Calculated properties

[HSE06] SnPbS3 (C2/m): avg. NN distance at the Pb site (9 neighbors) = 3.299 Å
[HSE06] PbHfSe3 (P-1) (remark: doubtful: two programs disagree under PBEsol): avg. NN distance at the Pb site (9 neighbors) = 3.478 Å